Crystal & Symmetry & Theory & ΔHf [eV/atom] & experimental value \\
\hline
In2 Ni1 Sn1 & P-3m1 & r2SCAN & -0.11 & - \\
Mg1 Se1 & P42/mnm & HSEsol & -1.38 & Mg1 Se1 (NaCl type (B1), Fm-3m): formation enthalpy -272 kJ/mol (298 K) \\
As9 Fe2 La8 & C2/m & r2SCAN & -1.52 & - \\
Mn2 Sb1 Sn1 & P-6m2 & r2SCAN & -0.14 & - \\
BaPt4Au & Cmmm & r2SCAN & -0.53 & - \\
Li1 Na2 Sb1 & P63/mmc & r²SCAN+rVV10 & -0.63 & - \\
LaFeSb2 & P4/nmm & PBE & -0.58 & - \\
PrMn7O12 & Im-3 & r2SCAN & -2.30 & - \\
Co1 Na1 O6 Si2 & C2/c & r2SCAN & -2.43 & - \\
Sr7Mn3F20 & R-3m & r²SCAN+U & -3.83 & - \\
As2 Sc2 Se2 Zr1 & P21/c & r²SCAN+rVV10 & -1.59 & - \\
jervisite (NaScSi2O6) & - & r2SCAN & -3.16 & - \\
Ca1 Cr1 Cs1 F6 & Imma & r²SCAN+U & -3.48 & - \\
Ge2 Mn1 N4 Zn1 & P21 & r2SCAN & -0.36 & - \\
TlCu4Br5 & I-4 & r²SCAN+rVV10 & -0.39 & - \\
Sb1 Te1 V2 & Pmm2 & PBEsol & -0.11 & - \\
orthorhombic CsPbBr3 & - & PBE & -1.33 & - \\
Ni1 S6 Ta2 & C2/m & r2SCAN & -0.97 & - \\
Al1 Lu1 Pd2 & Fm-3m & PBE & -0.88 & - \\
Ca1 Ge1 Zn1 & P63/mmc & r2SCAN & -0.63 & - \\
CoBeP & F-43m & r2SCAN & -0.21 & - \\
NaCrSi2O6 & C2/c & r²SCAN+rVV10 & -2.82 & - \\
Fe2 O4 V1 & Fd-3m & r2SCAN & -1.91 & - \\
Al2 La1 Mg1 & Cmmm & r2SCAN & -0.36 & - \\
Hg1 Li1 Na1 O2 & P4/nmm & r2SCAN & -1.34 & - \\
pyrochlore Lu2Tc2O7 & - & r2SCAN & -2.70 & - \\
ordered K1.5Na0.5O & Ibam & HSE06 & -0.99 & - \\
C4H2O4 & P21/m & r²SCAN+rVV10 & -0.64 & - \\
Cd2 Se4 Sn1 & I-4 & r²SCAN+rVV10 & -0.59 & - \\
As2 Cd1 Cu1 La1 & P3m1 & r2SCAN & -0.81 & - \\
Cl1 K1 O4 & P21/m & r2SCAN & -0.73 & Cl1 K1 O4 (Pnma): formation enthalpy -103.8 kcal/mol (298 K) \\
Be2 Co1 O3 & Cc & r2SCAN & -2.27 & - \\